DFT results

| Formula | Space group | System | Functional | Remark | Work function φ [eV] |
|---|---|---|---|---|---|
| monoclinic FeNbSe4 | #8 | 2D slab, 3 ML | r2SCAN+rVV10 | doubtful | 5.0 |
| tetragonal PtPdSi | #119 | (100) slab, thickness t = 12.1 Å | vdW-DF-cx | - | 5.0 |